With r2SCAN shifted to the HSE06 gap, we obtain for CsRb2SiF7 (P4/mbm) a long-wavelength refractive index of 1.45, a high-frequency dielectric constant of 2.09, a n at 589 nm of 1.45, a long-wavelength birefringence of 0.006, a Δn(589 nm) of 0.007 and a νd of 110.

With DFT-r2SCAN, we obtain for intermetallic Mg2RhGa3 (P6_3/mmc) a real permittivity ε′ at 633 nm of -1.1 and an imaginary permittivity ε″ at 633 nm of 29.

Calculations on intermetallic ScZn5 (C2/m) with DFT-r2SCAN yield an average volume of scandium atoms by Bader partitioning of 11.4 Å3 and an average volume of zinc atoms by Bader partitioning of 16.6 Å3.

Calculations on intermetallic CaLaCu4 (Immm) with DFT-r2SCAN yield an average Bader charge of Ca of 1.39 e, an average Bader charge of La of 1.42 e and an average Bader charge of Cu of -0.70 e.

Calculations on C11H10N4 (P-1) with r2SCAN+rVV10 yield an average Bader charge of C of 0.32 e, an average Bader charge of H of 0.07 e and an average Bader charge of N of -1.07 e.

Calculations on Gd3Os4Ge13 (gadolinium osmium germanide) (Pm-3n) with DFT-r2SCAN yield a calculated bandgap of 0.00 eV.

With DFT-r2SCAN, we obtain for intermetallic Ta5CrMn4 (P4/mmm) a stiffness matrix element C11 of 473 GPa, a stiffness matrix element C12 of 136 GPa, a stiffness matrix element C13 of 128 GPa, a stiffness matrix element C33 of 449 GPa, a stiffness matrix element C44 of 96.4 GPa and a stiffness matrix element C66 of 97.0 GPa.

With DFT-r2SCAN, we obtain for Sr3Sc2IrO9 (strontium scandium iridium oxide) (P-3m1) a ρ_calc of 5.82 g/cm3.

With DFT-r2SCAN, we obtain for La3NiGa3Sn2 (P-62m) an absorption cross section per unit volume of a small sphere in water from 400 to 700 nm of 12 μm²/μm³ and an absorption cross section per unit volume of a small sphere in water from 700 to 1350 nm of 4.2 μm²/μm³.

With DFT-r2SCAN, we obtain for intermetallic Zr3Cu2Zn (Fd-3m) a plasma energy of 2.32 eV, a root mean square (RMS) electron velocity on the Fermi surface of 1.91 ×10⁵ m/s and an electrical resistivity times electron MFP of 18.6 ×10⁻¹⁶ Ω m².

With DFT-r2SCAN, we obtain for type-II clathrate Na3Si17 a L* (CIELAB colour) of 62, a CIELAB a* (+ red, − green) of -3, a CIELAB b* of -11 and a metric chroma C*ab of 11.

With DFT-r2SCAN, we obtain for Al2AmCmO6 (Imm2) an average volume per atom of 10.6 A^3/atom.

With r2SCAN+rVV10, we obtain for IrTe6I3 (R-3c) a K/G of 2.10, a longitudinal acoustic velocity of 2.26 km/s, a vt of 1.22 km/s, a Debye velocity of 1.36 km/s, a characteristic Debye temperature Θ of 125 K and an amorphous limit of the lattice thermal conductivity of 0.25 W/m·K.

With DFT-r2SCAN, we obtain for intermetallic MgPd6Al8 (R-3) a stiffness matrix element C11 of 210 GPa, a stiffness matrix element C12 of 88.1 GPa, a stiffness matrix element C13 of 83.0 GPa, a stiffness matrix element C33 of 266 GPa, a stiffness matrix element C44 of 64.1 GPa and a stiffness matrix element C14 of -0.5 GPa.

With DFT-r2SCAN, we obtain for Rh8Zn5B4 (rhodium zinc boride) (Cmmm) a real permittivity ε′ at 633 nm of 1.1 and an imaginary permittivity ε″ at 633 nm of 18.

With r2SCAN shifted to the HSE06 gap, we obtain for Ac3CuAl2O9 (actinium copper aluminum oxide) (P-3m1) an ordinary refractive index at 589 nm of 2.54 and an index of refraction along c at a wavelength of 589 nm of 2.44.

Calculations on intermetallic Ba2AuBi (Fm-3m) with r2SCAN+rVV10 yield an energy spacing of the two uppermost valence bands of 0.71 eV.

With r2SCAN+U, we obtain for Sr4Fe3InO12 (Im-3m) an ε2^inter(0.5 eV) of 12, an ε2^inter(0.75 eV) of 4.0, an ε2^inter(1 eV) of 3.0, an ε2^inter(1.25 eV) of 3.6, an ε2^inter(1.5 eV) of 4.3 and an ε2^inter(2 eV) of 2.7.

Calculations on LaYCu2O4 (lanthanum yttrium copper oxide) (P-3m1) with DFT-r2SCAN yield a mh (∥ ab) of 4.3 m0 and a c-axis hole mass mh,c of 3.9 m0.

Calculations on Cs2YbBr2F2 (I4/mmm) with r2SCAN+rVV10 shifted to the HSE06 gap yield a long-wavelength refractive index of 1.67, a high-frequency dielectric constant of 2.78, a n at 589 nm of 1.69, a long-wavelength birefringence of 0.046, a Δn(589 nm) of 0.055 and a νd of 32.

With r2SCAN+U+rVV10, we obtain for V(C4O4)(OH)·3H2O (P-1) an effective mass of electrons at an angle of 12° to [10−1] of 49 m0.

Calculations on RbH2Cl (Pmmn) with r2SCAN+rVV10 yield an average volume per atom of 21.5 A^3/atom.

Calculations on CsZnUTe3 (cesium zinc uranium telluride) (Cmcm) with r2SCAN+rVV10 yield an average volume per atom of 37.2 A^3/atom.

With r2SCAN+rVV10, we obtain for Ba4SnTe5 (I4/mmm) an electron effective mass m* of 0.24 m0.

With DFT-r2SCAN, we obtain for Cr5Ir (P4/mmm) a plasma energy of 2.58 eV, a root mean square (RMS) electron velocity on the Fermi surface of 2.11 ×10⁵ m/s, an electrical resistivity times electron MFP of 18.3 ×10⁻¹⁶ Ω m², an ωp,min of 2.13 eV, a maximum plasma energy ħω_p of 2.77 eV and a figure of merit ρλ along the optimal transport axis of 15.6 ×10⁻¹⁶ Ω m².

With DFT-r2SCAN, we obtain for Zr3CP (Cmcm) a real permittivity ε′ at 633 nm of 2.1 and an imaginary permittivity ε″ at 633 nm of 19.

Calculations on orthorhombic CsReO4 with DFT-r2SCAN yield an average volume per atom of 20.6 A^3/atom.

Calculations on intermetallic Ta6FeAl (Pm-3) with DFT-r2SCAN yield an average Bader charge of Ta of 0.12 e, an average Bader charge of Fe of -0.82 e and an average Bader charge of Al of 0.07 e.

With r2SCAN+rVV10, we obtain for PbEuTe2 (P4/mmm) a Te 5s electron count per atom (filled states) of 1.7, an occupied Te 5s band center relative to the valence band maximum of -11.65 eV, a Te 5p electron count per atom (filled states) of 4.5 and an occupied Te 5p band center relative to the valence band maximum of -3.04 eV.

With DFT-r2SCAN, we obtain for La2CoAg (P21/m) a stiffness matrix element C11 of 64.1 GPa, a stiffness matrix element C12 of 36.4 GPa, a stiffness matrix element C13 of 32.3 GPa, a stiffness matrix element C22 of 57.1 GPa, a stiffness matrix element C23 of 34.3 GPa and a stiffness matrix element C33 of 63.8 GPa.

With DFT-r2SCAN, we obtain for intermetallic MnPd5Zn6 (Immm) a plasma energy of 5.71 eV, a root mean square (RMS) electron velocity on the Fermi surface of 8.23 ×10⁵ m/s, an electrical resistivity times electron MFP of 13.7 ×10⁻¹⁶ Ω m², an ωp,min of 4.53 eV, a maximum plasma energy ħω_p of 6.96 eV and a figure of merit ρλ along the optimal transport axis of 10.1 ×10⁻¹⁶ Ω m².

With DFT-r2SCAN, we obtain for Ba2InGe2 (C2/m) an ε2^inter(0.5 eV) of 32, an ε2^inter(0.75 eV) of 15, an ε2^inter(1 eV) of 10, an ε2^inter(1.25 eV) of 12, an ε2^inter(1.5 eV) of 11 and an ε2^inter(2 eV) of 14.